Simulation summary

Q: What does DFT-r2SCAN give for a 2D form of Ga$_{2}$Se$_{2}$Te?
A: The near-Fermi-level density of states (DOS, window half-width ≈ 0.2 eV) is 0.243 states/eV per atom.

Task: estimate the DFT (LDA) result for WMoGeSi$_{3}$ (P4mm) (+1% biaxial strain in the (001) plane).
Answer: near-Fermi-level density of states (DOS, window half-width ≈ 0.2 eV) 0.113 states/eV per atom, ΔE vs. the undeformed cell 4.130 meV per atom and average of the two in-plane principal stresses (tension taken as positive) 4.874 GPa

Q: What does DFT-PBEsol give for the Mn-Ni-Al compound MnNi$_{6}$Al (P4/mmm)?
A: The near-Fermi-level density of states (DOS, window half-width ≈ 0.2 eV) is 0.935 states/eV per atom, the electron spin polarization in an energy window around E$_{F}$ is -16.79 % and the largest single-site spin moment (m$_{max}$) is 3.028 μ_B.

Q: What does DFT-r2SCAN give for InSe (indium(II) selenide) (Fm-3m) (on the lattice of InTe)?
A: The near-Fermi-level density of states (DOS, window half-width ≈ 0.2 eV) is 0.591 states/eV per atom and the average v$_{F}$ is 7.013 10⁵ m/s.

Q: What does DFT (LDA) give for ordered NiGe$_{0.25}$Si$_{0.75}$ (Pm) (-1.2% biaxial strain in the (001) plane)?
A: The near-Fermi-level density of states (DOS, window half-width ≈ 0.2 eV) is 0.290 states/eV per atom, the ΔE vs. the undeformed cell is 3.493 meV per atom and the average of the two in-plane principal stresses (tension taken as positive) is -3.756 GPa.

Q: What does DFT-r2SCAN give for Pb5C4Ge (R3m)?
A: The near-Fermi-level density of states (DOS, window half-width ≈ 0.2 eV) is 0.184 states/eV per atom.

Q: What does PW91 give for zinc-blende Sn$_{0.5}$Ge$_{0.5}$ (remark: doubtful)?
A: The near-Fermi-level density of states (DOS, window half-width ≈ 0.2 eV) is 0.059 states/eV per atom.

Task: estimate the MS2 result for MnP-type iridium monosilicide (Pnma) (at 10 GPa).
Answer: near-Fermi-level density of states (DOS, window half-width ≈ 0.2 eV) 0.343 states/eV per atom

Q: What does optB88-vdW give for the titanium yttrium aluminum oxide TiYAl$_{2}$O$_{6}$ (P4/mmm)?
A: The near-Fermi-level density of states (DOS, window half-width ≈ 0.2 eV) is 0.234 states/eV per atom, the electron spin polarization in an energy window around E$_{F}$ is 99.80 % and the largest single-site spin moment (m$_{max}$) is 1.014 μ_B.

Task: estimate the DFT-PBE result for Al$_{3}$NSb$_{2}$ (I-4m2) (on the lattice of Al3NAs2).
Answer: near-Fermi-level density of states (DOS, window half-width ≈ 0.2 eV) 0.201 states/eV per atom

Q: What does DFT (LDA) give for MoVS$_{2}$Se$_{2}$ (P-6m2)?
A: The near-Fermi-level density of states (DOS, window half-width ≈ 0.2 eV) is 0.565 states/eV per atom, the largest single-site spin moment (m$_{max}$) is 0.001 μ_B and the electron spin polarization in an energy window around E$_{F}$ is -30.22 %.

Q: What does DFT-r2SCAN give for CrTiN2 (P63/mmc) (on the lattice of CrMoN2)?
A: The near-Fermi-level density of states (DOS, window half-width ≈ 0.2 eV) is 0.144 states/eV per atom, the electron spin polarization in an energy window around E$_{F}$ is 30.87 % and the largest single-site spin moment (m$_{max}$) is 2.493 μ_B.